Computed values

optB88-vdW on rev-vdW-DF2 geometries run on clean TiN(100) surface, ordered monolayer of the phosphonic acid C8H19O3P (R-PO(OH)2 → RPO3* + H2, R = octyl), coverage 3.74 molecules nm⁻², 1 per surface cell (remark: this kind of calculation missed its lab check; such changes were mostly too negative; noisy by about 0.05 eV) finished: change in work function on coating = 0.70 eV
DD-PBE0 run on interstitial O in non-crystalline InGaZnO4, at a site where it rests at charge 0 as a peroxide ion, with O bonded to Ga at 1.88 Å, Zn at 1.98 Å, and O bonded to Zn at 2.02 Å, In at 2.45 Å, Fermi level at the conduction band minimum, against ½O2 (remark: a learned potential made the glass; not checked against measurements, and a related check on crystals missed; one site in one model) finished: formation energy (charge 0) = 0.91 eV
DFT-r2SCAN run on amorphous In-Ga oxide (In:Ga = 1:5), O atom (bonded to 2 In and 1 Ga; 1.73 Å from the defect) at interstitial H (charge +1; as a hydroxyl; nearest metals Ga at 2.3 Å, Ga at 2.4 Å, Ga at 2.5 Å, In at 3.1 Å and In at 3.2 Å) (remark: not checked against measurements; a learned potential made the glass; without the cell's charged background, about 0.2 eV higher per unit of positive charge; with the core hole its sign may differ) finished: initial-state O 1s binding-energy shift (relative to its element's mean in the defect-free film) = 0.27 eV, initial-state O 1s binding-energy shift (relative to the same atom without the defect) = 0.44 eV
RPBE//r²SCAN+rVV10 run on initially bare W(110), after adsorbing 10.6 H per nm², reaction 1/2 H2(g) → H(surface), 0.85 nm² cell (remark: r2SCAN+rVV10 missed its lab check) finished: mean reaction energy (from zero up to this coverage) = -0.60 eV, mean reaction energy (from 7.1 per nm² up to this coverage) = -0.59 eV
rev-vdW-DF2 run on AlCl3F adspecies on the Al termination of Al3Ta(110) (remark: this method missed its lab check) finished: formation energy (against Al(s), HCl(g), HF(g) and H2(g)) = -7.16 eV
HISS run on beta-Si3N4, chromium substitutional on silicon, spin magnetic moments of 2 and 3 μB in charge states 0 and -1, respectively (remark: this method missed its lab check) finished: transition level above valence band (0/-1) = 2.67 eV, transition level below conduction band (0/-1) = 3.95 eV
PBEsol + Boltzmann transport with a constant mean free path run on SrIn3 (space group P63/mmc), r2SCAN structure (remark: the same calculation in r2SCAN missed its lab check) finished: ordinary weak-field Hall coefficient at 295 K (negative if electron-like) (field along a) = 1.48 ×10⁻¹⁰ m³/C, ordinary weak-field Hall coefficient at 295 K (negative if electron-like) (field along c) = 7.80 ×10⁻¹⁰ m³/C, ordinary weak-field Hall coefficient at 295 K (negative if electron-like) (averaged over directions) = 3.59 ×10⁻¹⁰ m³/C
PBE0-D3(BJ) on r²SCAN+rVV10 geometries run on compacted SiO2 glass, one HF molecule, min.-energy site, 1 cell, d(center–nearest atom) = 2.47 Å in pristine glass, min. contact d(H···O) = 1.57 Å (remark: not checked against measurements; the glass is a bond-switching model) finished: solution energy (from the free gas, negative if bound) = -0.30 eV
HSE06-D3(BJ)//r²SCAN+rVV10 run on bare (111)B face of GaAs reconstructed with 2×2 periodicity, neutral Si atom on Ga's site, 1.66 nm² slab cell (remark: r2SCAN+rVV10 missed its lab check) finished: segregation energy from the sixth atomic layer to the fourth atomic layer (negative if favourable) = 0.00 eV
PBEsol on r²SCAN+rVV10 geometries run on SrTiO3/CaTiO3 superlattice (perovskite structure, (001) orientation), 1 and 1 cation planes in turn, stress-free, space group Pmc21, pseudocubic axes a ≤ b (remark: not checked against measurements) finished: mean Born effective charge of Sr along a = 2.53 e, mean Born effective charge of Sr along b = 2.53 e, mean Born effective charge of Sr along c = 2.51 e, mean Born effective charge of Ca along a = 2.51 e, mean Born effective charge of Ca along b = 2.51 e, mean Born effective charge of Ca along c = 2.43 e
DFT (LDA) run on vacancy-compensated Al-doped Pca2₁ HfO2 (Al on 6.25% of cation sites, vacancies on 1.56% of O sites) with the dopants filling adjacent cation planes normal to b in turn, relaxed lattice, Hf30Al2O63 simulation cell (remark: not checked against measurements) finished: mean optical permittivity = 5.02
binary-encounter-Bethe (BEB) theory on Hartree-Fock orbitals with an ωB97M-V threshold run on gaseous Te(NH2)2, name: diamidotellurium (remark: not checked against measurements) finished: electron-impact ionization rate coefficient (Maxwellian electrons, kT = 2 eV) = 6.6e-16 m³/s, electron-impact ionization rate coefficient (Maxwellian electrons, kT = 3 eV) = 4e-15 m³/s, electron-impact ionization rate coefficient (Maxwellian electrons, kT = 5 eV) = 2e-14 m³/s, electron-impact ionization rate coefficient (Maxwellian electrons, kT = 10 eV) = 8.4e-14 m³/s
rev-vdW-DF2//r²SCAN+rVV10 run on initially bare a-HfO2 with 7.5 HCl adsorbed per nm², removal of one surface atom as H2O(g), lateral cell area of 1.20 nm² (remark: not checked against measurements; a rebuilt layer, which a real surface needn't reach; an upper bound; one patch of a glass that a learned potential made) finished: removal energy (at the easiest site found, with any ligands taken from the surface) = 0.48 eV
harmonic transition-state theory on r²SCAN+rVV10//rev-vdW-DF2 run on decomposition of surface-bound CH2CHCH to surface-bound CH2CHC and hydrogen adatom on Ir(211) (remark: the same calculation in rev-vdW-DF2 missed its lab check on barriers) finished: log10 of the forward rate constant in s⁻¹ (200 °C) = 5.5, log10 of the forward rate constant in s⁻¹ (300 °C) = 6.8, log10 of the forward rate constant in s⁻¹ (400 °C) = 7.8, log10 of the backward rate constant in s⁻¹ (300 °C, per site at unit coverages) = 2.0
DFT-PBEsol run on epsilon-CoSi, tin substitutional on silicon (remark: not checked against measurements) finished: relaxation volume = 9.5 Å³, slope of the formation energy with tensile biaxial strain in the (001) plane = -175 meV/%, slope of the formation energy with tensile strain under uniaxial stress along [100] = -63 meV/%
r²SCAN + defect scattering theory run on monoclinic CuAl (space group C2/m, #12), off-center substitutional N at the Cu site, Cu site, Wyckoff position 4i, nearest neighbor Al at 2.38 Å, β = 125° (remark: not checked against measurements) finished: residual resistivity in the dilute limit (averaged over directions) = 24.4 μΩ cm per at.%, residual resistivity in the dilute limit (along a) = 30.2 μΩ cm per at.%, residual resistivity in the dilute limit (along b) = 21.1 μΩ cm per at.%, residual resistivity in the dilute limit (along c) = 21.0 μΩ cm per at.%
PBEsol (partly with r²SCAN force constants) + T-matrix and Boltzmann transport run on C (space group Fd-3m), interstitial Li, charge +1, no free-carrier scattering, 1e20 defects/cm³ (remark: the same calculation in r2SCAN missed its lab check on dopants that give free carriers; from a small supercell, whose images affect the defect strongly) finished: lattice thermal conductivity at 200 K = 3030 W/(m K), lattice thermal conductivity at 400 K = 904 W/(m K), lattice thermal conductivity at 600 K = 619 W/(m K)
scalar-relativistic MP2 run on an isolated pair of neutral I and Ta atoms, lowest electronic state found, head-on collision, by centre-of-mass energy (remark: not checked against measurements; lacks spin-orbit coupling, which matters here; less sure, as one determinant describes the pair poorly) finished: distance of closest approach (at 1 eV) = 2.025 Å, distance of closest approach (at 3 eV) = 1.944 Å
r²SCAN + defect scattering theory run on Al4Ca (space group I4/mmm), interstitial O (remark: not checked against measurements) finished: residual resistivity in the dilute limit (averaged over directions) = 32.5 μΩ cm per at.%, residual resistivity in the dilute limit (along a) = 21.5 μΩ cm per at.%, residual resistivity in the dilute limit (along c) = 54.5 μΩ cm per at.%
HSE06 ΔSCF on r²SCAN geometries run on diamond cubic Si (space group Fd-3m, #227), arsenic–zinc defect pair (As(Si)–Zn(Si)), charge -1, atom: Si with 1 Zn at 2.34 Å and 3 Si at 2.34 Å, 2.3 Å from the defect (remark: such values missed their lab check; one k-point can split like atoms by about 0.3 eV; the frozen core may make Si's shifts 10 to 20% too large) finished: core-level Si 2p binding-energy shift (relative to the perfect crystal) = -1.04 eV
ωB97M(2)//PBE0-D3(BJ) run on gas-phase reaction CH3NC(CH3)NCO → CH3NC(CH3)N + CO (remark: not checked against measurements; a species has a lower, rearranged form) finished: reaction enthalpy at 298 K = 311.6 kJ/mol
DFT-r2SCAN run on amorphous In_3Ga_1Zn_2O_x (remark: a learned potential made the glass) finished: mean coordination number of O = 3.65
r²SCAN+rVV10 run on Ga/Gd co-substituted wurtzite AlN with cation-site fractions of 8.33% Ga and 8.33% Gd, 0 GPa, Al40Ga4Gd4N48 quasirandom supercell, single configuration, one polar domain (remark: not checked against measurements) finished: piezoelectric constant e33 = 1.49 C/m², piezoelectric constant e31 = -0.57 C/m², piezoelectric constant e15 = -0.38 C/m², piezoelectric constant e31,f of a clamped film = -1.06 C/m²
r²SCAN+rVV10//rev-vdW-DF2 run on star-C4 adsorbed on Si-terminated IrSi(011) (axes b < a < c), star-C4: three bare carbon atoms around a fourth (remark: the same calculation in rev-vdW-DF2 missed its lab check) finished: formation energy (against CH4(g) and H2(g)) = 9.49 eV
RPBE//rev-vdW-DF2 run on *CH3CHCH → *CH3CCH + *H on Mo3Si(110) (Si-terminated) finished: activation barrier from the adsorbed reactant = 0.87 eV
PBEsol + dilute-defect thermodynamics run on orthorhombic Ru2Si (space group Pnma, #62), silicon self-interstitial (remark: not checked against measurements; a host atom left its site as it relaxed; may depend on the cell's size) finished: effective formation energy at low temperature (stoichiometric crystal) = 3.27 eV
rev-vdW-DF2//r²SCAN+rVV10 run on Cl-terminated Si0.5Ge0.5(100)-(2×1) (one Cl per dimer atom) after adsorption of 19.6 O atoms/nm², reaction 1/2 O2(g) → O(surface), lateral cell area of 1.23 nm² (remark: r2SCAN+rVV10 missed its lab check on metals; a rebuilt layer, which a real surface needn't reach; one random arrangement of the alloy) finished: mean reaction energy (from zero up to this coverage) = -3.76 eV, mean reaction energy (from 13.1 per nm² up to this coverage) = -3.86 eV
ωB97M-V//ωB97X-D3(BJ) run on gas-phase dissociative electron attachment e⁻ + ZnEt(tBu) → Zn(tBu) + C2H5⁻ (remark: not checked against measurements) finished: thermochemical threshold energy at 0 K = 2.94 eV
B3LYP-D4/C-PCM run on aqueous cleavage of the Si-O bond of Si(CH3)2-O in the ring Si(CH3)2O(SiH2O)2 (a cluster model of a low-k organosilicate) by HF, 1 M etchant, 3 more waters treated explicitly, associative channel (remark: this method missed its lab check) finished: Gibbs energy rise at 25 °C (between the two points that set ωB97M-V's barrier) = 97.3 kJ/mol
harmonic transition-state theory on r²SCAN+rVV10//rev-vdW-DF2 run on N2H4* → NH2NH* + H* on Cp-precovered Ru(0001) (1.3 Cp/nm²), simulation cell of 1.59 nm² in the surface plane (remark: the same calculation in rev-vdW-DF2 missed its lab check on clean surfaces' barriers) finished: log10 of the forward rate constant in s⁻¹ (200 °C) = 5.4, log10 of the forward rate constant in s⁻¹ (300 °C) = 6.8, log10 of the forward rate constant in s⁻¹ (400 °C) = 7.8, log10 of the backward rate constant in s⁻¹ (300 °C, per site at unit coverages) = -1.4
HISS run on stack of Al2O3 on Al0.25Ga0.75N(0001), Al0.25Ga0.75N–Al2O3 interface 2, at the nitrogen face (000-1) of Al0.25Ga0.75N (remark: one small model of the interface; the same calculation in HSE06 missed its lab check) finished: valence band offset (VBM of Al0.25Ga0.75N less that of amorphous Al2O3) = 1.26 eV, conduction band offset (CBM of amorphous Al2O3 less that of Al0.25Ga0.75N) = 0.65 eV
DFT-r2SCAN run on amorphous In-Ga-Zn oxide (In:Ga:Zn = 1:1:2), In atom (neighbours O at 2.05, 2.14, 2.19, 2.22, 2.25 and 2.36 Å; nearest metal Zn at 3.01 Å; 2.95 Å from the defect) at interstitial H (charge +1; as a hydroxyl; nearest metals Zn at 2.4 Å, Zn at 2.6 Å, Zn at 2.9 Å, In at 2.9 Å and In at 3.4 Å) (remark: such values missed their lab check, which had only other elements; a learned potential made the glass) finished: quadrupole coupling C_Q of ¹¹⁵In = -220 MHz, field-gradient asymmetry η = 0.58